First-principles data

crystal & space group & system & theory & frequency below which phonons contribute 50% of κ$_L$ [cm-1] & frequency below which phonons contribute 90% of κ$_L$ [cm-1] \\
\hline
CuO & P4$_2$/mmc & at 600 K & r2SCAN & 89 & 210 \\